HCOOH adsorbed on Mo(321) precovered with 3.0 (CH3)3CN per nm², 1.67 nm² cell
functional: RPBE//rev-vdW-DF2
remark: the same calculation in rev-vdW-DF2 missed its lab check on clean surfaces; the layer rearranges into a lower form than its reference; the search may have missed a lower arrangement of the layer; the clean surface's cell may differ in width
coverage-induced change in adsorption energy from the clean surface (positive if weaker): 1.08 eV

CH3 on acac-precovered Ir(111) (1.9 acac/nm²), 1.61 nm² cell, acac: acetylacetonate
functional: r2SCAN+rVV10//rev-vdW-DF2
remark: the same calculation in rev-vdW-DF2 missed its lab check on clean surfaces; the clean surface's cell may differ in width
coverage-induced change in adsorption energy from the clean surface (positive if weaker): 0.02 eV

Ni(CH2CHCH2)Cp adsorbed on Ni-terminated δ-Ni2Si(100) (axes b < a < c) precovered with 1.9 CH2CHCH2 per nm², 1.05 nm² cell
functional: rev-vdW-DF2
remark: this method missed its lab check on clean surfaces; it binds differently on the clean surface
coverage-induced change in adsorption energy from the clean surface (positive if weaker): 1.22 eV

NbCl5 adsorbed on Si-terminated NbSi2(10-12) with 13.7 × 10¹⁴ atoms/cm² of predeposited Si, lateral cell area: 1.53 nm²
functional: optB88-vdW//rev-vdW-DF2
remark: the same calculation in rev-vdW-DF2 missed its lab check on clean surfaces; a ligand has nearly left the adsorbed molecule; it may split as it lands; the layer has a lower arrangement that the search missed; the clean surface was searched harder than the layer
coverage-induced change in adsorption energy from the clean surface (positive if weaker): 0.78 eV

HI adsorbed on the silicon-terminated (112) face of tetragonal MoSi2 already covered with 5.6 iodine atoms per square nanometer, lateral cell area: 1.24 nm²
functional: r2SCAN+rVV10//rev-vdW-DF2
remark: the same calculation in rev-vdW-DF2 missed its lab check on clean surfaces; the surface itself rearranges; an adsorbed state may be short-lived; the search may have missed a lower arrangement of the layer
coverage-induced change in adsorption energy from the clean surface (positive if weaker): 0.08 eV

SiH3CH3 adsorbed on Br-precovered (7.4 nm⁻²) Si-terminated Mo3Si(110), lateral cell area: 1.35 nm²
functional: rev-vdW-DF2
remark: this method missed its lab check on clean surfaces; it binds differently on the clean surface
coverage-induced change in adsorption energy from the clean surface (positive if weaker): 1.20 eV

HI on the (111) face of rhodium precovered by N,N′-dimethylacetamidinate at 2.5 per nm², 1.57 nm² cell, Me-amd: N,N'-dimethylacetamidinate
functional: r2SCAN+rVV10//rev-vdW-DF2
remark: the same calculation in rev-vdW-DF2 missed its lab check on clean surfaces; an adsorbed state may be short-lived; the slab's lower magnetic state isn't used; the clean surface's cell may differ in width
coverage-induced change in adsorption energy from the clean surface (positive if weaker): -0.02 eV

atomic O adsorbed on Ru(0001) precovered with 1.3 cod per nm², 1.59 nm² cell, cod: 1,5-cyclooctadiene
functional: optB88-vdW//rev-vdW-DF2
remark: the same calculation in rev-vdW-DF2 missed its lab check on clean surfaces; the clean surface's cell may differ in width
coverage-induced change in adsorption energy from the clean surface (positive if weaker): -0.04 eV